DFT results

Formula, Case, Method, Remark, Result
Al-O bond-breaking reaction in wet etching of Al silicate (cluster model [Al(OH)3-OSi(OH)3]⁻) by aqueous HF, "3 added explicit waters, c(etchant) = 1 mol/L, via initial addition of the new group to the metal", ωB97M-V/C-PCM//B3LYP-D4, "this method missed its lab check; the change with temperature is unreliable; the metal has fewer neighbors than in many solids, so may react far more easily than its film; the metal may hold too few waters; ωB97M-V's barriers on metals are below measured ones; forms with a further bridge, which can be much lower, were left out", "log10 of the Eyring rate per bond in s⁻¹ (80 °C, 1 mol/L of etchant) 2.7"
aqueous-phase scission of the indium–arsenic bond in In(OH)2(H2O)-AsH2 (a molecular model for InAs) by HCl, "3 more waters included explicitly, 1 mol dm⁻³ etchant with its components already associated, metal first takes up the new ligand", r²SCAN-D4/SMD//B3LYP-D4, "this method missed its lab check; the change with temperature is unreliable; the metal has fewer neighbors than in many solids, so may react far more easily than its film; the metal may hold too few waters; ωB97M-V's barriers on metals are below measured ones", "log10 of the Eyring rate per bond in s⁻¹ (80 °C, 1 mol/L of preassociated etchant) -0.6"
aqueous reaction of H3PO4 with Si(OH)3–NHSiF3 (a molecular model of silicon nitride) to cleave the Si–N linkage, "3 additional explicit H₂O, etchant at 1 mol L⁻¹, associative reaction path", LC-ωPBE-D3(BJ)/SMD//B3LYP-D4, this method missed its lab check; the change with temperature is unreliable; ωB97M-V's Si-N barriers are far below those from measured etch rates, "log10 of the Eyring rate per bond in s⁻¹ (80 °C, 1 mol/L of etchant) 1.4; log10 of the Eyring rate per bond in s⁻¹ (160 °C, 1 mol/L of etchant) 1.4"
aqueous-phase scission of the silicon–oxygen bond in SiF3-OSi(OH)3 (a molecular model for SiO2) by the H2PO4⁻ ion, "3 additional explicit H₂O, etchant at 1 mol L⁻¹, associative reaction path", ωB97M-V/C-PCM//B3LYP-D4, this method missed its lab check; the change with temperature is unreliable, "log10 of the Eyring rate per bond in s⁻¹ (80 °C, 1 mol/L of etchant) 6.5; log10 of the Eyring rate per bond in s⁻¹ (160 °C, 1 mol/L of etchant) 7.4"
Si-Si bond cleavage in SiH(OSiH3)(SiH3)-SiH3 (a cluster model of the native oxide on silicon) by HF2⁻ in aqueous solution, "3 additional explicit H₂O, etchant at 1 mol L⁻¹, associative reaction path", PBE0-D3(BJ)/SMD//B3LYP-D4, "this method missed its lab check; the change with temperature is unreliable; rough, as its top isn't a saddle", "log10 of the Eyring rate per bond in s⁻¹ (80 °C, 1 mol/L of etchant) -1.3"
Si-O bond-breaking step for hydridosilsesquioxane (cluster model SiH(OSiH3)2-OSiH3) reacting with the HF/H3O⁺ pair in water, "3 additional explicit water molecules, 1 M preassociated etchant, associative pathway", r²SCAN-D4/SMD//B3LYP-D4, this method missed its lab check; the change with temperature is unreliable, "log10 of the Eyring rate per bond in s⁻¹ (80 °C, 1 mol/L of preassociated etchant) 0.2"
the aqueous cleavage of the Si-H bond of SiH3-H by OH⁻, "3 further explicit waters, etchant at 1 mol/L, associative path", LC-ωPBE-D3(BJ)/SMD//B3LYP-D4, this method missed its lab check; the change with temperature is unreliable, "log10 of the Eyring rate per bond in s⁻¹ (80 °C, 1 mol/L of etchant) 0.9"
aqueous cleavage of the Si-N bond of Si(OPO(OH)2)(OH)2-NHSiH3 (a cluster model of nitride in phosphoric acid) by F⁻, "3 additional explicit H₂O, etchant at 1 mol L⁻¹, associative reaction path", LC-ωPBE-D3(BJ)/SMD//B3LYP-D4, this method missed its lab check; the change with temperature is unreliable; ωB97M-V's Si-N barriers are far below those from measured etch rates, "log10 of the Eyring rate per bond in s⁻¹ (80 °C, 1 mol/L of etchant) 7.8"
oxidation of the Ge–Si bond in the SiGe cluster model Ge(OH)2F-SiH3 by HO2⁻ in water, "with 3 extra water molecules treated explicitly, 1 mol L⁻¹ etchant, oxidation via a multistep mechanism", r²SCAN-D4/SMD//B3LYP-D4, this method missed its lab check; the change with temperature is unreliable; ωB97M-V's barriers for Ge and SiGe are far above those from measured etch rates, "log10 of the Eyring rate per bond in s⁻¹ (80 °C, 1 mol/L of etchant) 6.4"
aqueous-phase scission of the germanium–oxygen bond in GeCl(OH)2-OGeH3 (a molecular model for GeO2) by H3PO4, "3 additional explicit H₂O, etchant at 1 mol L⁻¹, associative reaction path", r²SCAN-D4/SMD//B3LYP-D4, "this method missed its lab check; the change with temperature is unreliable; rough, as its top isn't a saddle", "log10 of the Eyring rate per bond in s⁻¹ (80 °C, 1 mol/L of etchant) 6.7; log10 of the Eyring rate per bond in s⁻¹ (160 °C, 1 mol/L of etchant) 5.7"
aqueous cleavage of the Al-N bond of Al(OH)2(H2O)-NHAl(OH)2(H2O) (a cluster model of AlN) by NH2OH (by its O), "3 added explicit waters, c(etchant) = 1 mol/L, via initial addition of the new group to the metal", ωB97M-V/C-PCM//B3LYP-D4, "this method missed its lab check; the change with temperature is unreliable; the metal has fewer neighbors than in many solids, so may react far more easily than its film; the metal may hold too few waters; ωB97M-V's barriers on metals are below measured ones; forms with a further bridge, which can be much lower, were left out", "log10 of the Eyring rate per bond in s⁻¹ (80 °C, 1 mol/L of etchant) 4.8"
wet-chemical oxidation of SiGe by aqueous peracetic acid as modeled at the Ge-H bond of the GeH(SiH3)(OH)-H cluster, "oxidation by a one-step mechanism, 1 mol dm⁻³ etchant, 3 explicit water molecules added", LC-ωPBE-D3(BJ)/SMD//B3LYP-D4, "this method missed its lab check; the change with temperature is unreliable; B3LYP-D4 and ωB97M-V disagree, so the saddle may be misplaced; ωB97M-V's barriers for Ge and SiGe are far above those from measured etch rates", "log10 of the Eyring rate per bond in s⁻¹ (80 °C, 1 mol/L of etchant) -9.8"
"aqueous cleavage of the Sn-O bond of Sn(OH)3-OGa(OH)2(H2O) (a cluster model of an oxide of In, Ga, Zn or Sn, such as IGZO or ITO) by HF2⁻", "3 added explicit waters, c(etchant) = 1 mol/L, via initial addition of the new group to the metal", PBE0-D3(BJ)/SMD//B3LYP-D4, "this method missed its lab check; the change with temperature is unreliable; the metal has fewer neighbors than in many solids, so may react far more easily than its film; the metal may hold too few waters; ωB97M-V's barriers on metals are below measured ones; forms with a further bridge, which can be much lower, were left out", "log10 of the Eyring rate per bond in s⁻¹ (80 °C, 1 mol/L of etchant) 6.5"
"the aqueous cleavage of the Si-N bond of SiF-NH at a corner of the cage Si4(NH)6, whose other corners bear H (a cluster model of silicon nitride) by H3PO4", "3 further explicit waters, etchant at 1 mol/L, associative path", ωB97M-V/C-PCM//B3LYP-D4, this method missed its lab check; the change with temperature is unreliable; ωB97M-V's Si-N barriers are far below those from measured etch rates, "log10 of the Eyring rate per bond in s⁻¹ (80 °C, 1 mol/L of etchant) 6.1; log10 of the Eyring rate per bond in s⁻¹ (160 °C, 1 mol/L of etchant) 5.6"
rupture of the Si–N linkage of Si(NH2)2F–NHSiH3 (a molecular model of silicon nitride) by HF and H3O⁺ acting together in water, "3 additional explicit water molecules, 1 M preassociated etchant, associative pathway", LC-ωPBE-D3(BJ)/SMD//B3LYP-D4, "this method missed its lab check; the change with temperature is unreliable; probably overstates the barrier, as another protonated group would leave first; ωB97M-V's Si-N barriers are far below those from measured etch rates", "log10 of the Eyring rate per bond in s⁻¹ (80 °C, 1 mol/L of preassociated etchant) 8.0"
aqueous oxidation of the Si-Si bond of Si(OSiH3)2(SiH3)-SiH3 (a cluster model of silicon under its native oxide) by H2O2, "with 3 extra water molecules treated explicitly, 1 mol L⁻¹ etchant, oxidation via a multistep mechanism", LC-ωPBE-D3(BJ)/SMD//B3LYP-D4, this method missed its lab check; the change with temperature is unreliable, "log10 of the Eyring rate per bond in s⁻¹ (80 °C, 1 mol/L of etchant) -6.5"
the aqueous cleavage of the Si-Ge bond of SiH3-GeH3 (a cluster model of SiGe) by HF2⁻, "3 further explicit waters, etchant at 1 mol/L, associative path", PBE0-D3(BJ)/SMD//B3LYP-D4, this method missed its lab check; the change with temperature is unreliable; ωB97M-V's barriers for Ge and SiGe are far above those from measured etch rates, "log10 of the Eyring rate per bond in s⁻¹ (80 °C, 1 mol/L of etchant) -0.7"
aqueous-phase Al–O bond scission in the Al2O3 cluster model Al(OH)2(H2O)-OAl(OH)2(H2O) by CH3COOH, "3 added explicit waters, c(etchant) = 1 mol/L, via initial addition of the new group to the metal", PBE0-D3(BJ)/SMD//B3LYP-D4, "this method missed its lab check; the change with temperature is unreliable; the metal has fewer neighbors than in many solids, so may react far more easily than its film; the metal may hold too few waters; ωB97M-V's barriers on metals are below measured ones; forms with a further bridge, which can be much lower, were left out", "log10 of the Eyring rate per bond in s⁻¹ (80 °C, 1 mol/L of etchant) 5.5"
aqueous-phase scission of the indium–arsenic bond in InCl2(H2O)-AsH2 (a molecular model for InAs) by HF, "3 added explicit waters, c(etchant) = 1 mol/L, via initial addition of the new group to the metal", PBE0-D3(BJ)/SMD//B3LYP-D4, "this method missed its lab check; the change with temperature is unreliable; the metal has fewer neighbors than in many solids, so may react far more easily than its film; the metal may hold too few waters; ωB97M-V's barriers on metals are below measured ones", "log10 of the Eyring rate per bond in s⁻¹ (80 °C, 1 mol/L of etchant) 2.6"
aqueous cleavage of the Si-N bond of Si(SiH3)(NH2)2-NHSiH3 (a cluster model of silicon-rich nitride) by HF2⁻, "3 additional explicit H₂O, etchant at 1 mol L⁻¹, associative reaction path", PBE0-D3(BJ)/SMD//B3LYP-D4, "this method missed its lab check; the change with temperature is unreliable; probably overstates the barrier, as another protonated group would leave first; ωB97M-V's Si-N barriers are far below those from measured etch rates", "log10 of the Eyring rate per bond in s⁻¹ (80 °C, 1 mol/L of etchant) 1.7"
aqueous-phase scission of the tin–oxygen bond in Sn(OH)3-OSn(OH)3 (a molecular model for SnO2) by the H2PO4⁻ ion, "3 added explicit waters, c(etchant) = 1 mol/L, via initial addition of the new group to the metal", r²SCAN-D4/SMD//B3LYP-D4, "this method missed its lab check; the change with temperature is unreliable; the metal has fewer neighbors than in many solids, so may react far more easily than its film; the metal may hold too few waters; ωB97M-V's barriers on metals are below measured ones; forms with a further bridge, which can be much lower, were left out", "log10 of the Eyring rate per bond in s⁻¹ (80 °C, 1 mol/L of etchant) 6.8; log10 of the Eyring rate per bond in s⁻¹ (160 °C, 1 mol/L of etchant) 7.8"
"aqueous cleavage of the Sn-O bond of Sn(OH)3-OIn(OH)2(H2O) (a cluster model of an oxide of In, Ga, Zn or Sn, such as IGZO or ITO) by OH⁻", "hydrolysis reaction, 3 additional explicit waters, etchant concentration 1 mol/L", ωB97M-V/C-PCM//B3LYP-D4, "this method missed its lab check; the change with temperature is unreliable; the metal has fewer neighbors than in many solids, so may react far more easily than its film; the metal may hold too few waters; ωB97M-V's barriers on metals are below measured ones; forms with a further bridge, which can be much lower, were left out", "log10 of the Eyring rate per bond in s⁻¹ (80 °C, 1 mol/L of etchant) 5.7"
aqueous oxidation of the Si-Si bond of Si(SiH3)(CH3)(OH)-SiH3 (a cluster model of silicon with carbon) by H2O2, "with 3 extra water molecules treated explicitly, 1 mol L⁻¹ etchant, oxidation via a multistep mechanism", LC-ωPBE-D3(BJ)/SMD//B3LYP-D4, this method missed its lab check; the change with temperature is unreliable, "log10 of the Eyring rate per bond in s⁻¹ (80 °C, 1 mol/L of etchant) -9.8"
Si–O bond cleavage in Si(OSiH3)3-OSiH3 (a cluster model of SiO2) by F⁻ in aqueous solution, "3 additional explicit H₂O, etchant at 1 mol L⁻¹, associative reaction path", PBE0-D3(BJ)/SMD//B3LYP-D4, this method missed its lab check; the change with temperature is unreliable, "log10 of the Eyring rate per bond in s⁻¹ (80 °C, 1 mol/L of etchant) -1.7"
Ge–H bond cleavage by F⁻ in the germanium cluster model GeH(GeH3)2–H in aqueous solution, "1 M etchant, +4 explicit H2O, direct reaction, no adduct formed", LC-ωPBE-D3(BJ)/SMD//B3LYP-D4, this method missed its lab check; the change with temperature is unreliable; ωB97M-V's barriers for Ge and SiGe are far above those from measured etch rates, "log10 of the Eyring rate per bond in s⁻¹ (80 °C, 1 mol/L of etchant) -14.5"
the aqueous oxidation of the Ge-H bond of Ge(GeH3)F2-H (a cluster model of germanium) by HO2⁻, "3 further explicit waters, etchant at 1 mol/L, multistep oxidation", ωB97M-V/C-PCM//B3LYP-D4, "this method missed its lab check; the change with temperature is unreliable; probably too high, as this functional overestimates saddles with a long O-O bond; ωB97M-V's barriers for Ge and SiGe are far above those from measured etch rates", "log10 of the Eyring rate per bond in s⁻¹ (80 °C, 1 mol/L of etchant) -5.9"
aqueous-phase scission of the silicon–oxygen bond in Si(OH)2F-OSi(OH)3 (a molecular model for SiO2) by the H2PO4⁻ ion, "3 additional explicit H₂O, etchant at 1 mol L⁻¹, associative reaction path", PBE0-D3(BJ)/SMD//B3LYP-D4, this method missed its lab check; the change with temperature is unreliable, "log10 of the Eyring rate per bond in s⁻¹ (80 °C, 1 mol/L of etchant) 4.5; log10 of the Eyring rate per bond in s⁻¹ (160 °C, 1 mol/L of etchant) 5.7"
aqueous-phase scission of the indium–nitrogen bond in In(OH)2(H2O)-NH2 (a molecular model for InN) by HCl, "3 more waters included explicitly, 1 mol dm⁻³ etchant with its components already associated, metal first takes up the new ligand", LC-ωPBE-D3(BJ)/SMD//B3LYP-D4, "this method missed its lab check; the change with temperature is unreliable; the metal has fewer neighbors than in many solids, so may react far more easily than its film; the metal may hold too few waters; ωB97M-V's barriers on metals are below measured ones", "log10 of the Eyring rate per bond in s⁻¹ (80 °C, 1 mol/L of preassociated etchant) 5.7"
the aqueous cleavage of the Si-N bond of SiF3-NHSi(OH)3 (a cluster model of silicon nitride) by HF, "3 further explicit waters, etchant at 1 mol/L, associative path", ωB97M-V/C-PCM//B3LYP-D4, this method missed its lab check; the change with temperature is unreliable; ωB97M-V's Si-N barriers are far below those from measured etch rates, "log10 of the Eyring rate per bond in s⁻¹ (80 °C, 1 mol/L of etchant) 6.1"
aqueous cleavage of the Al-O bond of [Al(OH)3-OSi(OH)3]⁻ (a cluster model of a silicate of Al) by H2O2 (keeping its O-O bond), "3 added explicit waters, c(etchant) = 1 mol/L, via initial addition of the new group to the metal", ωB97M-V/C-PCM//B3LYP-D4, "this method missed its lab check; the change with temperature is unreliable; the metal has fewer neighbors than in many solids, so may react far more easily than its film; the metal may hold too few waters; ωB97M-V's barriers on metals are below measured ones; forms with a further bridge, which can be much lower, were left out", "log10 of the Eyring rate per bond in s⁻¹ (80 °C, 1 mol/L of etchant) -0.3"
wet chemical oxidation of the Si-Si bond of SiH(SiH3)2-SiH3 (Si cluster model) with aqueous HOCl, "oxidation by a one-step mechanism, 1 mol dm⁻³ etchant, 3 explicit water molecules added", ωB97M-V/C-PCM//B3LYP-D4, this method missed its lab check; the change with temperature is unreliable, "log10 of the Eyring rate per bond in s⁻¹ (80 °C, 1 mol/L of etchant) -6.4"
aqueous-phase silicon–nitrogen bond hydrolysis assisted by H3PO4 in silicon nitride modeled as the Si(NHSiH3)3-NH2 cluster, "3 additional explicit H₂O, etchant at 1 mol L⁻¹, associative reaction path", LC-ωPBE-D3(BJ)/SMD//B3LYP-D4, this method missed its lab check; the change with temperature is unreliable; ωB97M-V's Si-N barriers are far below those from measured etch rates, "log10 of the Eyring rate per bond in s⁻¹ (80 °C, 1 mol/L of etchant) 3.9; log10 of the Eyring rate per bond in s⁻¹ (160 °C, 1 mol/L of etchant) 5.5"